DFT results

* the gas-phase ligand exchange MoCp2Cl2 + AlCl3 → MoCpCl3 + AlCpCl2: ωB97X-D3(BJ) Mo–C interatomic distance for the bond that reacts in the first reactant 2.22 Å, first-reactant Mayer bond order for the Mo–C bond that undergoes reaction 2.61, atomic charge of Mo in the first reactant from Hirshfeld population analysis 0.50 e, Al–Cl interatomic distance for the bond undergoing reaction in the second reactant 2.07 Å, Mayer bond order of the reacting Al-Cl bond in the second reactant 1.27, q(Al) (Hirshfeld, second reactant) 0.54 e
* reactant complex of the gas-phase reaction MoH2Cp2 + SiF(OSiH3)3 → MoH2CpF + Si(OSiH3)3(cyclo[CHCHCHCHCH]), singlet; second reactant: a molecular model of a fluoride; surface modeled: silica: ωB97X-D3(BJ) scissile Mo–C bond distance 2.23 Å, molybdenum-carbon bond order from Mayer analysis for the bond that the reaction breaks 2.47, scissile Si–F bond distance 1.59 Å, silicon-fluorine bond order from Mayer analysis for the bond that the reaction breaks 1.15, Mo-F bond distance (bond that forms during the reaction) 4.25 Å, Mo-F Mayer bond order (bond formed by the reaction) 0.00